DFT results

formula, case, method, remark, result
"Pt (111), bare", "reaction MoO2Cl2 → MoO2Cl* + Cl* at a full inhibitor layer of butanethiol (bound by BuSH → C4H9S* + ½ H2; 5.4 per nm²), 1.67 nm² cell, gas at 10 Pa", transition-state theory on optB88-vdW//r2SCAN+rVV10, "not checked against measurements; from a constrained structure, not a true saddle; the top may be a constrained point on the way into the layer; with estimated vibrations", log10(k/s⁻¹) from the adsorbed state at 400 °C -0.3
"Ru (0001), bare", "reaction [C4H9S]* + Ru(dmbd)(CO)3 → [C4H9S]Ru(dmbd)(CO)2* + CO (Ru(dmbd)(CO)3 = tricarbonyl(2,3-dimethylbutadiene)ruthenium) at a full inhibitor layer of butanethiol (bound by BuSH → C4H9S* + ½ H2; 5.7 per nm²), 1.57 nm² cell, gas at 10 Pa", transition-state theory on optB88-vdW//r2SCAN+rVV10, "not checked against measurements; from a constrained structure, not a true saddle; with estimated vibrations", log10(k/s⁻¹) from the adsorbed state at 250 °C -50.9
amorphous HfO₂ film surface with an areal OH density of 6.7/nm², "reaction MeSH → SMe* + H* (by S-H scission; MeSH = methanethiol), 1.19 nm² cell, gas at 10 Pa", transition-state theory on rev-vdW-DF2//r2SCAN+rVV10, this method missed its lab check on sticking probabilities; one patch of a glass that a learned potential made; other bonds change too; with estimated vibrations, log10(k/s⁻¹) from the adsorbed state at 250 °C 9.5
"W (110), bare", "reaction MeSO3H → CH3O3S* + H* (by C-H scission; MeSO3H = methanesulfonic acid), 1.13 nm² cell, gas at 10 Pa", transition-state theory on optB88-vdW//r2SCAN+rVV10, "r2SCAN+rVV10 missed its lab check on sticking probabilities; a lower path may exist; a lower, reacted state exists; with estimated vibrations", log10(k/s⁻¹) from the adsorbed state at 250 °C 5.9
bare TiN(100), "reaction GaMe3 → C3H8Ga* + H* (by C-H scission, with the H going to the surface's N; GaMe3 = trimethylgallium), 1.16 nm² cell, gas at 10 Pa", transition-state theory on rev-vdW-DF2//r2SCAN+rVV10, this method missed its lab check on sticking probabilities; with estimated vibrations, log10(k/s⁻¹) from the adsorbed state at 250 °C 1.5
amorphous TiO₂ film surface with an areal OH density of 4.1/nm², "reaction Ru(tmm)(CO)3 → Ru(tmm)(CO)2* + CO (Ru(tmm)(CO)3 = tricarbonyl(trimethylenemethane)ruthenium) at a full inhibitor layer of (dimethylamino)trimethylsilane (bound by SiMe3(NMe2) + H* → SiC3H9* + C2H7N; 3.4 per nm²), less one molecule per cell,, 1.46 nm² cell, gas at 10 Pa", transition-state theory on optB88-vdW//r2SCAN+rVV10, not checked against measurements; one patch of a glass that a learned potential made; with estimated vibrations, log10(k/s⁻¹) from the adsorbed state at 250 °C -2.6
amorphous SiO₂ film surface with an areal OH density of 4.1/nm², "reaction O-[C4H12NSi]* + MoO2Br2 → O-MoOBr2(O[C4H12NSi])* at a full inhibitor layer of bis(dimethylamino)dimethylsilane (bound by SiMe2(NMe2)2 + H* → SiC4H12N* + C2H7N; 2.1 per nm²), 1.45 nm² cell, gas at 10 Pa", transition-state theory on HSE06-D3(BJ)//r2SCAN+rVV10, not checked against measurements; one patch of a glass that a learned potential made; the slab has a lower form; with estimated vibrations, log10(k/s⁻¹) from the adsorbed state at 400 °C 1.1
amorphous Al₂O₃ film surface with an areal OH density of 7.2/nm², "reaction O-H* + Mo(NtBu)2(NMe2)2 → O-Mo(NtBu)2(NMe2)* + HNMe2 (Mo(NtBu)2(NMe2)2 = bis(tert-butylimido)bis(dimethylamido)molybdenum) at a full inhibitor layer of ethanol (bound by EtOH + OH* → C2H5O* + H2O; 5.4 per nm²), 1.11 nm² cell, gas at 10 Pa", transition-state theory on ωB97M-V//r2SCAN+rVV10, "not checked against measurements; a surface atom is drawn up, over an unknown barrier; an unconfirmed saddle; crowded by its periodic images; one patch of a glass that a learned potential made; the slab has a lower form; with estimated vibrations", log10(k/s⁻¹) from the adsorbed state at 250 °C -15.2
H-terminated Si₀.₅Ge₀.₅(100)-(2×1) (one H per dimer atom), "reaction Ge-H* + SiHCl3 → Ge-SiHCl2* + HCl, 1.22 nm² cell, gas at 10 Pa", transition-state theory on optB88-vdW//r2SCAN+rVV10, r2SCAN+rVV10 missed its lab check on sticking probabilities; an upper limit; one random arrangement of the alloy; other bonds change too; with estimated vibrations, log10(k/s⁻¹) from the adsorbed state at 250 °C -2.7
a-Si₃N₄ with an areal density of 4.3 per nm² for NH₂ and 4.3 per nm² for NH, "reaction N-H* + Hf(NMe2)4 → N-Hf(NMe2)3* + HNMe2 (Hf(NMe2)4 = tetrakis(dimethylamido)hafnium) at a full inhibitor layer of pivalic acid (bound by tBuCOOH + NH2* → C5H9O2* + NH3; 3.4 per nm²), 1.16 nm² cell, gas at 10 Pa", transition-state theory on HSE06-D3(BJ)//r2SCAN+rVV10, "not checked against measurements; from a constrained structure, not a true saddle; its edge-sharing tetrahedra may be unusually reactive; one patch of a glass that a learned potential made; the slab has a lower form; with estimated vibrations", log10(k/s⁻¹) from the adsorbed state at 250 °C -82.8
"Mo (110), bare", "reaction [C4H9S]* + SiH2(NEt2)2 → NEt2* + [C4H9S]SiH2(NEt2) (SiH2(NEt2)2 = bis(diethylamino)silane) at a full inhibitor layer of butanethiol (bound by BuSH → C4H9S* + ½ H2; 5.9 per nm²), less one molecule per cell,, 1.54 nm² cell, gas at 10 Pa", transition-state theory on rev-vdW-DF2//r2SCAN+rVV10, "not checked against measurements; from a constrained structure, not a true saddle; with estimated vibrations", log10(k/s⁻¹) from the adsorbed state at 250 °C -36.3
amorphous MoO3 with 4.1 OH per nm² (a model of molybdenum's native oxide), "reaction O-H* + RuO4 → O* and (RuO4·H)*, 1.46 nm² cell, gas at 10 Pa", transition-state theory on optB88-vdW//r2SCAN+rVV10, r2SCAN+rVV10 missed its lab check on sticking probabilities; a lower path may exist; one patch of a glass that a learned potential made; with estimated vibrations, log10(k/s⁻¹) from the adsorbed state at 250 °C 1.9
"Cu (111), bare", "reaction Ta(NMe2)5 → Ta(NMe2)4* + NMe2* (Ta(NMe2)5 = pentakis(dimethylamido)tantalum) at a full inhibitor layer of acetylacetone (enol) (bound by Hacac → C5H7O2* + ½ H2; 2.7 per nm²), less one molecule per cell,, 1.48 nm² cell, gas at 10 Pa", transition-state theory on rev-vdW-DF2//r2SCAN+rVV10, "not checked against measurements; an unconfirmed saddle; the inhibitors move aside, over an unknown barrier; with estimated vibrations", log10(k/s⁻¹) from the adsorbed state at 250 °C -2.4
"Si(100)-(2×1), with one Cl on each dimer atom", "reaction MoO2Cl2 → MoOCl* + O* + Cl* (in which further bonds part too, opening one of the surface's Si-Si bonds, with one of its O inserted into a bond of the surface), 1.18 nm² cell, gas at 10 Pa", transition-state theory on HSE06-D3(BJ)//r2SCAN+rVV10, r2SCAN+rVV10 missed its lab check on sticking probabilities; a lower path may exist; a structure isn't fully relaxed; its electronic state is in doubt; other bonds change too; the saddle may be that of another motion; with estimated vibrations, log10(k/s⁻¹) from the adsorbed state at 250 °C 0.8
"OH-terminated disordered RuO₂ layer on Ru(0001) at 3.8 OH/nm², modelling native ruthenium oxide", "reaction Ru(tmm)(CO)3 → Ru(tmm)(CO)2* + CO (Ru(tmm)(CO)3 = tricarbonyl(trimethylenemethane)ruthenium) at a full inhibitor layer of bis(dimethylamino)dimethylsilane (bound by SiMe2(NMe2)2 + H* → SiC4H12N* + C2H7N; 1.9 per nm²), 1.57 nm² cell, gas at 10 Pa", transition-state theory on rev-vdW-DF2//r2SCAN+rVV10, "not checked against measurements; a spectator ligand has slipped on or left its metal; from a constrained structure, not a true saddle; its electronic state is in doubt; one patch of a glass that a learned potential made; the constraint may raise the top; the true top may be higher; with estimated vibrations", log10(k/s⁻¹) from the adsorbed state at 250 °C -15.6
Cu2O(100) with 5.6 bridging OH per nm² (a model of copper's native oxide), "reaction Hf(NMe2)4 → Hf(NMe2)3* + NMe2* (Hf(NMe2)4 = tetrakis(dimethylamido)hafnium) at a full inhibitor layer of butylphosphonic acid (bound by BuPO3H2 + OH* → PC4H10O3* + H2O; 5.6 per nm²), 1.43 nm² cell, gas at 10 Pa", transition-state theory on rev-vdW-DF2//r2SCAN+rVV10, "not checked against measurements; a surface atom is drawn up, over an unknown barrier; an inhibitor lifts off the surface, over an unknown barrier; from a constrained structure, not a true saddle; includes a rearrangement of the surface; its electronic state is in doubt; with estimated vibrations", log10(k/s⁻¹) from the adsorbed state at 250 °C -46.5